Formula, Symmetry, Case, Functional, Remark, Relative energy ΔE with respect to the preferred site at the step [eV]
W, No. 229, "atomic Cl adsorbate on the (110)-oriented surface, unreconstructed vicinal (5 4 -1) face with terraces 11.6 Å across, ledges along [1-11] decorated with one Cl per 8.2 Å, each binding to 2 edge-row W and 1 terrace W", PBEsol, not checked against measurements; on a coarse k-mesh; may be a saddle, 0.39
Ir, No. 225, "atomic C adsorbate on the (111)-oriented surface, unreconstructed vicinal (332), close-packed B-type steps (triangular microfacet), terrace width 12.5 Å, one C per 8.1 Å of step length, C in an fcc site at the step, bound to 2 terrace and 1 step-foot Ir", PBEsol, not checked against measurements; on a coarse k-mesh; may be a saddle, 0.94